First-principles data

According to DFT (PBE), Vac<sub>Te</sub><sup>×</sup> in AgNa<sub>5</sub>O<sub>2</sub>Te (P4/mmm) (36 atoms per supercell) has an average outward breathing displacement of the defect's nearest neighbours of 0.035 Å and a maximum atomic displacement in the host lattice of 0.074 Å. According to LDA+U, a neutral F interstitial in Cu2O (Pn-3m) (24-atom cell) has a maximum atom-resolved spin moment of 0.133 μ_B. At the PBE+D3(BJ) level, the (100) surface of BaBiO2Br (I4mm) (4.1 Å film) shows a surface energy of 0.60 J m-2. According to PBE+D3(BJ), the (11-20) surface of GaAlP2 (P3m1) (7.6 Å film) has an ionisation energy of 5.67 eV.